DFT results

Q: What does a learned potential, on a structure that the potential relaxed and DFT didn't give for BaTe2I in #63?
A: The equilibrium volume V0 from ML force field relaxation only (no DFT relaxation) is 35.70 Å³/atom, the E_f (MLIP energy and geometry, not DFT-relaxed) is -1.279 eV/atom and the energy relative to competing phases from a machine-learning potential, on a geometry optimized with the potential but not with DFT is 51 meV per atom.

Q: What does r²SCAN+D4 give for AuBTe2 in #72?
A: The E_form is 0.1 eV/atom.

Task: estimate the DFT-r2SCAN result for beta-Ca2SiO4 (remark: without LO-TO splitting).
Answer: maximum zone-center phonon frequency (no LO-TO splitting) 992 1/cm

Q: What does DFT-r2SCAN give for PbMg(CO3)2 in #148?
A: The net magnetization is 0.0 μB/atom.

Q: What does r²SCAN+rVV10 with independent particles and HSE06's gap give for Hg3Ta2O2F8 in #14?
A: The ion-clamped dielectric constant within the independent-particle approximation (IPA) is 4.01, the Abbe coefficient is 6.0, the difference in optical absorption threshold between polarizations is 1.48 eV, the theoretical maximum solar cell efficiency for a film 500 nm thick is 6.5 % and the absorption coefficient at 589 nm is 0.00 per μm.

Task: estimate the DFT-r2SCAN result for Ca3Sb2 in P-3m1.
Answer: minimum eigenvalue of the hole effective-mass tensor 0.21 m_e, maximum eigenvalue of the hole effective-mass tensor 1.23 m_e, hole DOS mass 0.65 m_e, energy separation to the next band at the valence band maximum 0.87 eV, minimum VB1–VB2 splitting over states near the VBM 0.76 eV and splitting between the spin-up and spin-down valence band maxima 0.00 eV

Task: estimate the r²SCAN+rVV10 result for LiSrN in #187.
Answer: E_form -0.5 eV/atom

Task: estimate the Boltzmann equation in PET-MAD (on a structure that the potential relaxed and DFT didn't) result for MgSeO4 in #63 (temperature: 300).
Answer: Λ50 at room temperature (phonon BTE, MLIP) 23.3 nm